DFT results

1. NiAs-type SnCu: rev-vdW-DF2 (remark: without LO-TO splitting) maximum zone-center phonon frequency (no LO-TO splitting) 223 1/cm
2. BaCaZnTe₃ (Cmcm, orthorhombic), shear strain of +2.25% between the [001] and [100] directions: TM calculated minimum direct energy gap 1.609 eV
3. Cu4AlGaS6 (Cm), -1.2% biaxial strain in the (001) plane: r2SCAN+D4 density of states within about 0.4 eV of the Fermi energy 0.494 states/eV per atom, E_strained − E_unstrained 2.638 meV per atom, direction-averaged in-plane stress σip (positive for tension) -1.939 GPa
4. MgCdO2 (I-42d), at 12 GPa: HSE06 V/N 11.9 Å³ per atom
5. monoclinic BaBiO₃ (C2/m, monoclinic), (001) biaxial strain, ε∥ = +2%, ε⊥ = 0: HSE12s calculated minimum direct energy gap 2.183 eV, E_strained − E_unstrained 11.02 meV per atom, direction-averaged in-plane stress σip (positive for tension) 5.181 GPa
6. Cu₃AsSe₃S (R3m, rhombohedral): HSE06 density of states within about 0.4 eV of the Fermi energy 0.197 states/eV per atom, alloy formation enthalpy from the P-43m parent compounds Cu₃AsS₄ and Cu₃AsSe₄ 5.491 meV per atom
7. PdAgCu (P3m1, trigonal): r²SCAN phonon-limited in-plane resistivity ρab at room temperature 3.502 μΩ·cm, 300 K lattice-scattering resistivity along c 3.532 μΩ·cm, e-ph coupling constant 0.142, electronic mean free path at room temperature 29.37 nm
8. Cs₃KBeBi₂ (R3m, rhombohedral): HSE06 density 4.044 g/cc, average nearest-neighbor distance 3.179 angstrom, a-axis lattice constant 6.503 angstrom, c 29.08 angstrom, avg. distance from Cs to its 11 NNs 4.201 angstrom, avg. distance from K to its 11 NNs 4.304 angstrom